Simulation summary

the N-transfer step from adsorbed NH₂N to the Rh(100) surface, NH₂N* → NH₂* + N* was studied in r²SCAN+rVV10//rev-vdW-DF2 (remark: the same calculation in rev-vdW-DF2 missed its lab check), where its forward activation barrier from the adsorbed reactant equals 0.70 eV. an SnS-type monolayer of SnSiSSe (Si and Se above, Sn and S below) (second-lowest form kept from a search in a 2×2 cell, on the polar form's lattice, space group P1) was studied in r²SCAN+rVV10 (remark: not checked against measurements; only roughly relaxed, and may have returned to the polar or another known form), where its magnitude of ΔV across it equals 0.67 V and its thickness t between the top and bottom planes of atoms equals 3.47 Å. Zn on the Ga site complexed with Zn on the Ga site (Zn_Ga–Zn_Ga) in monoclinic gallium sesquioxide (charge -1, spin 1/2, on the Ga site with 4 O at a mean 1.84 Å and the Ga site with 4 O at a mean 1.84 Å, about Cs symmetry, nucleus: Ga with 6 O at 1.95 to 2.02 Å, 3.46 Å from the atom with the most spin) was studied in DFT-HSE06 (remark: the isotropic part lacks core polarization), where its gallium-69 hyperfine parameter along the principal axis of weakest coupling equals -6.35 MHz, its middle principal value of A(⁶⁹Ga) by magnitude equals -7.58 MHz and its largest-magnitude principal value of the ⁶⁹Ga hyperfine tensor equals -7.70 MHz. Within DFT-r2SCAN, an O atom (bonded to 2 Ga and 1 Zn; 3.05 Å from the defect) at an O vacancy holding one H (charge -1; as H on metal; the missing O was bonded to 1 In, 1 Ga and 2 Zn; nearest metals Zn at 1.9 Å, Zn at 2.0 Å, Ga at 2.0 Å, In at 2.2 Å and Zn at 2.8 Å) in amorphous In-Ga-Zn oxide (In:Ga:Zn = 1:3:6) (remark: such values missed their lab check; a learned potential made the glass; it may ionize in a larger cell; metals trap two of the electrons, and in HSE06 such forms are almost never as stable as charge +1) is found to have a C_Q(¹⁷O) of 5.35 MHz and an asymmetry parameter of the nuclear quadrupole interaction of 0.74. A Zn atom (bonded to 4 O; 2.71 Å from the defect) at an O vacancy with one H 4.2 Å away (charge -1; as H on metal; the missing O was bonded to 4 Zn; the metals nearest to the vacant site are Zn at 1.5 Å, Zn at 1.7 Å, In at 2.1 Å, Zn at 2.7 Å and Zn at 3.3 Å) in non-crystalline In–Ga–Zn oxide with [In]:[Ga]:[Zn] = 1:1:4 was studied in DFT-r2SCAN (remark: not checked against measurements; a learned potential made the glass; it may ionize in a larger cell; metals trap two of the electrons, and in HSE06 such forms are almost never as stable as charge +1; without the cell's charged background, about 0.2 eV higher per unit of positive charge; with the core hole its sign may differ), where its Zn 1s binding energy shift without final-state effects, relative to the Zn average in the defect-free film equals -0.03 eV and its initial-state Zn 1s core-level binding energy shift relative to the same atom in the defect-free structure equals 0.07 eV. Within transition-state theory with Eckart tunneling on ωB97M-V//ωB97X-D3(BJ), the gas-phase oxidative addition Pt(CH3)2(CO)2 + Si2H6 → Pt(SiH3)2(CH3)2(CO)2 (remark: this method missed its lab check on rates; may be far slower at low pressure) is found to have a log₁₀ of the second-order rate constant (cm³ molecule⁻¹ s⁻¹) in the infinite-pressure limit at 100 °C of -27.4, a log₁₀ of the second-order rate constant (cm³ molecule⁻¹ s⁻¹) in the infinite-pressure limit at 200 °C of -24.8, a log₁₀ of the second-order rate constant (cm³ molecule⁻¹ s⁻¹) in the infinite-pressure limit at 300 °C of -23.1 and a log₁₀ of the second-order rate constant (cm³ molecule⁻¹ s⁻¹) in the infinite-pressure limit at 400 °C of -21.8. Within r²SCAN on r²SCAN+rVV10 geometries, a Si atom (in C2H7O2Si; bonded to 2 O and C, and to O of the surface) of the adsorbed product of the step O-SiMe(OMe)2* + H2O → O-SiMe(OH)(OMe)* + MeOH (earlier: SiMe(OMe)3 binds at O-H and loses OMe as MeOH) on amorphous SiO₂ with 4.1 OH groups/nm² (0.69 nm⁻² coverage) (remark: one small patch, and a learned potential made the glass; the surface is metastable, as it has a lower form; the product may have lower forms) is found to have a ground-state Bader charge of Si of 3.10 e, a Si Bader charge (core-hole state, incl. hole charge) of 3.00 e and an increase in the adsorbate's Bader electron population with the core hole (an overestimate of the charge transfer) of 0.22. Sb_4 on TiN(111):O, with O in all sites of the next N layer (lowest-energy geometry found, no chemical reaction with the support) was studied in DFT-PBEsol (remark: the same calculation in r2SCAN+rVV10 missed its lab check; an idealized termination), where its binding energy per atom relative to isolated adatoms (positive = bound) equals 1.62 eV, its energy to remove one atom from the cluster as an isolated adatom equals 2.14 eV, its per-atom atomization energy of the supported cluster, to free atoms and the bare surface equals 2.66 eV and its fragmentation energy, N → 2 + 2 atoms, both fragments adsorbed equals 2.73 eV. the intermediate in the aqueous cleavage of the Ge-Ge bond of GeH2(GeH3)-GeH3 (a cluster model of germanium) by water (6 further explicit waters, in pure water, direct path with no adduct; at this point: with the bond broken and a new group on the center) was studied in ωB97M-V/SMD//B3LYP-D4, where its intrinsic atomic orbital (IAO) charge on the Ge center equals 0.67 e, its intrinsic atomic orbital (IAO) charge of the departing germanium equals -0.28 e and its Wiberg bond order of the new Ge–O bond equals 0.60. Within r²SCAN+rVV10//rev-vdW-DF2, the reaction HI* → H* + I* on Ru(0001) precovered with 1.3 dmpd per nm² (1.59 nm² cell, dmpd: 2,4-dimethylpentadienyl) (remark: not checked against measurements; an adsorbed state may be short-lived) is found to have a ΔE of reaction with adsorbates at infinite separation of -2.47 eV. Within r²SCAN with a full core hole, the O atom (of those within 4 Å) whose 1s level changes most at an O vacancy (charge +2) in amorphous In-Zn oxide (In:Zn = 1:5) (remark: such values missed their lab check; a learned potential made the glass; some sites aren't minima in HSE06; some sites include a lasting rearrangement of the glass) is found to have an onset energy E_onset of the O K absorption edge at 0.25 Mb (average of the 9 sites with a first coordination shell of 4 Zn, 1 eV broadening, calibrated against the measured ZnO peak) of 531.95 eV, a centroid of the O K-edge X-ray absorption spectrum between 528 and 548 eV, broadened by 1 eV, aligned to the experimental peak of ZnO and averaged over 25 sites of 538.50 eV, a lowest of 25 site-resolved oxygen K-edge absorption centroids (taken from 528 to 548 eV, spectra broadened by 1 eV and calibrated to the experimental ZnO peak) of 538.11 eV, a centre of gravity of the oxygen K-edge X-ray absorption from 528 to 548 eV, with 1 eV broadening and the energy scale set by the measured ZnO peak, largest of 25 site values of 538.95 eV, a 1-standard-deviation spread in the center of gravity of the O K-edge absorption spectrum over 25 sites of 0.22 eV and an E_centroid (O K-edge XAS, 528–548 eV, 1 eV broadening, calibrated to expt. ZnO peak, avg. of the 3 sites bonded to 2 In + 2 Zn) of 538.31 eV. An O atom (bonded to 2 In and 1 Ga; 3.28 Å from the defect) at an O vacancy with one H 2.4 Å away (charge -1; as H on metal; the missing O was bonded to 1 In and 2 Ga; the metals nearest to the vacant site are Ga at 1.3 Å, In at 1.9 Å, Ga at 2.2 Å, Ga at 3.6 Å and In at 3.6 Å) in amorphous In-Ga oxide (In:Ga = 1:1) was studied in LAK on r²SCAN geometries (remark: such values missed their lab check; a learned potential made the glass; metals trap two of the electrons, and in HSE06 such forms are almost never as stable as charge +1), where its C_Q(¹⁷O) equals 3.30 MHz. Within DFT-PBEsol, the band of the symmetric Ta-Cl stretch of Cl bonded to Ir and Ta (one mode per cell) at the reacting site after the step TaCl5 → TaCl4* + Cl* on Ir(111) with no preadsorbed species (lateral cell size 1.0 nm²) (remark: not checked against measurements; the product may have lower forms) is found to have an integrated IR absorption intensity per cell, polarised along the surface normal of 0.7 km/mol. one adsorbed N atom on an Nb(100) substrate was studied in r²SCAN+rVV10, where its nearest Nb neighbor distance at the minimum-energy binding site equals 2.15 Å, its elevation above the unadsorbed surface's outermost atom at the energetically lowest site equals 0.61 Å, its Bader charge at the most stable site equals -1.64 e and its size of the adatom's Hirshfeld spin moment at its lowest-energy binding site equals 0.00 μ_B. Re migration by the vacancy mechanism in TiSi2 in Cmcm (on Ti's site, paired with a vacancy of Ti, axes a < c < b) was studied in RPBE on r²SCAN geometries (remark: the same calculation in r2SCAN missed its lab check; an upper bound), where its E_a for diffusion at constant c_v equals 4.12 eV. An O atom (bonded to 3 In and 1 Zn at 1.99 to 2.26 Å) in non-crystalline In–Ga–Zn oxide with [In]:[Ga]:[Zn] = 2:1:2 (defect-free quenched configuration #6) was studied in r²SCAN with semicore states (remark: such values missed their lab check; a learned potential made the glass), where its C_Q(¹⁷O) equals -2.42 MHz. Within DFT-HSE06, Li on the Ga site complexed with Zn on the Ga site (Li_Ga–Zn_Ga) in α-gallium mononitride (lowest formation energy configuration for each q) (remark: the pair may not be bound; its two charges lie on unlike sites or axes; not checked against measurements) is found to have a defect level E(-1/-2) − E_v, hydrostatic strain with ΔV/V₀ = -1.5% of 1.051 eV, a defect level E(-1/-2) − E_v, hydrostatic strain with ΔV/V₀ = +1.5% of 1.075 eV, a (-1/-2) charge transition level above the VBM at -2% biaxial strain in the (001) plane of 0.943 eV, a (-1/-2) charge transition level above the VBM at +2% biaxial strain in the (001) plane of 1.027 eV, a (-1/-2) charge transition level above the VBM at -1% strain under uniaxial stress along [100], most favorable defect orientation of 1.013 eV and a (-1/-2) charge transition level above the VBM at +1% strain under uniaxial stress along [100], most favorable defect orientation of 1.054 eV. Within r²SCAN-D4/SMD//B3LYP-D4, the aqueous Hf(OH)₃-OHf(OH)₃ + F⁻ reaction (Hf–O cleavage, HfO₂ cluster model) (pathway other than the lowest located, new ligand first coordinates at the metal center, 2 additional waters treated explicitly, 1 molar etchant) (remark: this method missed its lab check; the metal has fewer neighbors than in many solids, so may react far more easily than its film; the metal may hold too few waters; ωB97M-V's barriers on metals are below measured ones; forms with a further bridge, which can be much lower, were left out) is found to have a ΔG‡(25 °C, largest rise from reactants or any earlier minimum) of 48.8 kJ/mol. Be on the B site complexed with a N-site vacancy (Be_B–V_N) in c-boron nitride (charge +2, atom: B with 3 N at 1.46 to 1.47 Å, 1.9 Å from the defect) was studied in DFT-r2SCAN, where its ground-state Bader charge of B equals 2.18 e and its change in B Bader charge relative to the perfect crystal equals -0.01 e. Within RPBE//r²SCAN+rVV10, the reaction HF(g) → HF(surface, split or whole) on rearranged form of bare β-Si3N4(0001), after adsorbing 9.3 HF per nm² (1.50 nm² cell) (remark: not checked against measurements; a rebuilt layer, which a real surface needn't reach; its edge-sharing tetrahedra may be unusually reactive) is found to have a coverage-averaged reaction energy, 0 → this coverage of -2.43 eV and an interval-averaged reaction energy (coverage from 6.0/nm² to the current coverage) of -0.73 eV. Within PBE0-D3(BJ)/SMD//B3LYP-D4, Mo–O bond cleavage in MoO₂(OH)-OMoO₂OH (a cluster model of MoO₃) by HF₂⁻ in aqueous solution (etchant at 1 mol/L, no additional explicit waters, path with prior binding of the new group to the metal) (remark: this method missed its lab check; another path, with a much lower barrier, may be taken instead; the metal has fewer neighbors than in many solids, so may react far more easily than its film; the metal may hold too few waters; with so few waters the barrier may be far off; ωB97M-V's barriers on metals are below measured ones; forms with a further bridge, which can be much lower, were left out) is found to have a ΔG‡(25 °C, largest rise from reactants or any earlier minimum) of 20.5 kJ/mol and a log₁₀(k_TST/s⁻¹) per bond (25 °C, [etchant] = 1 M) of 9.2. Within optB88-vdW//rev-vdW-DF2, SiH₃* on Si-terminated TaSi₂(10-12) precovered by CH₃* at 7.9 nm⁻² (simulation cell of 1.53 nm² in the surface plane) (remark: the same calculation in rev-vdW-DF2 missed its lab check on clean surfaces; the surface itself rearranges; the layer has a lower arrangement that the search missed) is found to have a formation energy referenced to gas-phase SiH₄ and H₂ of -0.40 eV and a ΔΔE_ads vs. clean surface (positive = weaker binding) of 0.43 eV. Ag on the Mg site (Ag_Mg) in rock-salt magnesium monoxide (charge +2, spin 1/2, about D4h symmetry, nucleus: Mg with 6 O at 2.05 to 2.17 Å, 3.03 Å from the atom with the most spin, mean of 8 alike) was studied in DFT-HSE06 (remark: the sign means little, as η is near 1), where its ²⁵Mg NQCC equals -2.11 MHz and its nuclear quadrupole coupling asymmetry η equals 0.99. Within ωB97M-V/SMD//B3LYP-D4 with 12 explicit outer waters, the reaction of [Co(H₂O)₆]²⁺ with C₇H₅O₂⁻ in water to give [Co(C₇H₅O₂)(H₂O)₅]⁺ and H₂O (ligand, in any protonation state: benzoate) (remark: this method missed its lab check; the method's mean absolute error on like measurements is 2.5 log units) is found to have a lg K for complex formation at 25 °C of 4.9 and a ΔG° of reaction at 25 °C of -28.2 kJ/mol. O vacancy close to the GaN(0001)/Al₂SiO₅ interface (1.5 Å into a-Al₂SiO₅ from interface 2, N-face GaN(000-1)/a-Al₂SiO₅, site bonded to 2 Al and 1 Si) was studied in DFT-HSE06 (remark: one site in one model; a metastable level; this method missed its lab check; includes rebonding), where its ε_vert(+1→0) − E_VBM(GaN) equals 3.74 eV, its E(q = 0, geometry of q = +1) − E(q = 0, relaxed geometry) equals 1.67 eV, its ε_vert(0→+1) − E_VBM(GaN) equals 0.23 eV, its E(q = +1, geometry of q = 0) − E(q = +1, relaxed geometry) equals 1.85 eV and its mass-weighted displacement ΔQ between charge states +1 and 0 equals 12.2 amu^½ Å. Within HISS, an In vacancy near the interface of Al₂O₃ on an In-terminated InP(001) surface (0.2 Å into the InP from interface 1, the upper cation-terminated (001) face of InP against Al₂O₃, site bonded to 3 O + 2 P) (remark: one site in one model; a metastable level in HSE06; not converged with the cell's size; a charge may be bound only by the small cell; the same calculation in HSE06 missed its lab check) is found to have a -2/-3 trap level above the InP valence band edge of 1.26 eV. Mg on Al's site next to Zr on Al's site in alpha-Al2O3 in R-3c (charge -1, spin 1/2, about C1 symmetry, nucleus: Al with 6 O at 1.78 to 2.00 Å, 3.62 Å from the atom with the most spin) was studied in PBEsol on HSE06 geometries (remark: the isotropic part lacks core polarization), where its isotropic ²⁷Al HFCC equals 35.6 MHz and its axial part b of the aluminum-27 hyperfine interaction (A∥ = A_iso + 2b) equals 1.21 MHz. Within PBEsol + non-self-consistent spin-orbit coupling on rescaled r²SCAN geometries, a free-standing wire, 0.65 nm across and running along [110], of diplatinum silicide in I4/mmm, No. 139 (longitudinal transport at 300 K, one 12-atom Pt₈Si₄ unit per period) (remark: not checked against measurements; partly reconstructed from the ideal cut; very sensitive to the Fermi level) is found to have a ballistic conductance for a Fermi level shift of -0.2 eV of 2.16 G₀, a ballistic conductance for a Fermi level shift of -0.1 eV of 1.46 G₀, a ballistic conductance for a Fermi level shift of +0.1 eV of 2.44 G₀ and a ballistic conductance for a Fermi level shift of +0.2 eV of 2.94 G₀. The reaction La-O + H2 → La-H + H-O of one molecule with one La-O bond in a-LaAlO₃ (a single bond of length 2.4 Å selected for low TS energy, target La bound to 7 O, departing O bound to 1 Al plus 2 La at 102° and 125° from the bond) was studied in r²SCAN on r²SCAN+rVV10 geometries (remark: not checked against measurements; a learned potential made the glass; the search is unsure in glasses with a metal), where its ΔE(free molecule + empty glass → pre-reaction complex) equals 0.40 eV. The etch step *TiF + HCl(g) → *TiF-Cl + H (on 1 O) (HCl splitting its H-Cl bond) on fluorinated anatase TiO₂(001) (F_term = 4.7 nm⁻²) (lateral cell area of 1.28 nm²) was studied in rev-vdW-DF2//r²SCAN+rVV10 (remark: not checked against measurements; a higher saddle may lie on the way; the saddle covers only a later part of the step; the saddle covers only part of the step), where its energy barrier for the back reaction equals 0.60 eV. the loss of one H atom from adsorbed N₂H₄ to the Mo(110) surface, leaving NH₂NH* and H*, at a C₆H₆ precoverage of 1.1 per nm² (simulation cell of 1.75 nm² in the surface plane) was studied in optB88-vdW//rev-vdW-DF2 (remark: the same calculation in rev-vdW-DF2 missed its lab check on clean surfaces' barriers), where its forward activation barrier from the adsorbed reactant equals 0.51 eV and its reverse barrier referenced to the products adsorbed separately equals 1.89 eV. Within DFT-r2SCAN, migration of the Ar interstitial in titanium trialuminide in I4/mmm, No. 139 (stable configuration: substitutional Ar plus the Al it ejects, evaluated at the highest-energy saddle for three-dimensional diffusion, 3 Al and 2 Ti around Ar, host Al shifted out of lattice positions) is found to have a minimum Ar-Al distance of 2.17 Å, a minimum Ar-Ti distance of 2.33 Å, an Ar–vacancy distance (vacancy on the nearest ideal Al site) of 1.22 Å and an argon hopping distance of 1.31 Å.